Computed values

1. Ba2F3Cl [R3m, rhombohedral]: PBEsol elastic constant C33 54.27 GPa, elastic constant C44 7.84 GPa, Poisson's ratio (Hill average) 0.338, longitudinal speed of sound in a polycrystal 3.580 km/s, transverse speed of sound in a polycrystal 1.773 km/s, elastic Debye temperature 206.9 K
2. Hg2Zn6S7Se [P3m1], -1% biaxial strain in the (11-20) plane: PBE mean electron effective mass 0.12 m_e
3. TaMoS2Se2 [P3m1, trigonal]: LDA volume 18.9 Å³/atom
4. TiNi2AuZn2 [P4mm]: PBE lattice constant a 2.956 Å, lattice constant c 9.531 Å, density 9.829 g/cm³, mean distance to the nearest neighbour 2.570 Å, shortest distance from Ti to its first shell of neighbours 2.569 Å, longest distance from Ti to its first shell of neighbours 2.956 Å
5. Ni3Cu3In2 [Pmm2]: PET-OMat-S (machine-learned potential) (remark: without LO-TO splitting) highest zone-center phonon frequency 239 cm-1
6. Ni2AlAs [Pmn21, orthorhombic], -0.8% biaxial strain in the (001) plane: PBE volume 13.5 Å³/atom
7. Ti4PtSi3 [Pm, monoclinic]: MACE-MPA-0 (machine-learned potential) formation energy -0.75 eV/atom
8. BiTaC2 [P63mc, hexagonal]: r2SCAN+D3(BJ) mean electron effective mass 0.51 m_e